Computed values

[r2SCAN+rVV10] CoMg₂LiO₄ [Cmmm]: magnetic moment = 0.00 μB/atom
[anisotropic Eliashberg theory in PBEsol] Ti₂Hf [P6/mmm]: superconducting temperature by anisotropic Eliashberg theory = 1.1 K